{"compound": "polar orthorhombic (Pca21) ZrO2 with Ba on 3.12% of the cation sites and compensating vacancies on 1.56% of the O sites", "system": "(111) film at -2% biaxial strain, one quasi-random Zr31BaO63 cell", "method": "r²SCAN", "remark": "not checked against measurements", "lattice constant a [Å]": 5.260, "lattice constant b [Å]": 5.039, "lattice constant c [Å]": 5.089}
{"compound": "wurtzite-structure AlN with 16.7% of its cation sites occupied by Y", "system": "(0001) thin film under -3% biaxial strain, one quasirandom Al40Y8N48 supercell", "method": "GGA-PBEsol", "remark": "not checked against measurements", "longitudinal sound speed along c at open circuit [km/s]": 9.43}
{"compound": "hydroxylated α-Al2O3(0001), with 15.3 bridging OH per nm²", "system": "ordered monolayer of the silanetriol C10H7F17O3Si (O-H* + R-Si(OH)3 → O-Si(OH)2R* + H2O, R = 1H,1H,2H,2H-perfluorodecyl), 3.41 molecules per nm², 2 per cell", "method": "r2SCAN+rVV10 on rev-vdW-DF2 geometries", "remark": "not checked against measurements; the silanes aren't cross-linked", "reaction energy per molecule (from the uncoated surface and the gas, negative if favourable) [eV]": -1.22}
{"compound": "A15 V3As", "space_group": "Pm-3n", "system": "r2SCAN-relaxed structure", "method": "LAK + Boltzmann transport with a constant mean free path", "remark": "the same calculation in r2SCAN missed its lab check", "ordinary weak-field Hall coefficient at 295 K (negative if electron-like) [×10⁻¹⁰ m³/C]": 8.25}
{"compound": "Cr adatom on a free-standing h-BN monolayer with a 21.8° 5-7 grain boundary with N-N bonds", "method": "rev-vdW-DF2 on r2SCAN+rVV10 geometries", "remark": "not checked against measurements", "barrier to pass through the sheet from its deepest site [eV]": 2.68}
{"compound": "amorphous OsSi (a-OsSi)", "system": "quenched from the melt", "method": "r2SCAN on PBEsol geometries", "remark": "not fully relaxed; a learned potential made the glass", "rough share of the projected density of states at the Fermi level (on Os) [%]": 92, "rough share of the projected density of states at the Fermi level (on Si) [%]": 8}
{"compound": "InNi2Lu2", "space_group": "P4/mbm", "method": "r²SCAN", "lattice constant a [Å]": 7.256, "lattice constant c [Å]": 3.527}
{"compound": "amorphous In-Ga-Zn oxide (In:Ga:Zn = 1:3:2)", "system": "metal atom (of those within 4 Å) whose 1s level changes most at an O vacancy (charge +2)", "method": "r2SCAN ΔSCF", "remark": "not checked against measurements; a learned potential made the glass; most sites include a lasting rearrangement of the glass", "scatter (1σ) of the core-level Zn 2p binding-energy shift (over 9 sites where that is Zn) [eV]": 0.61}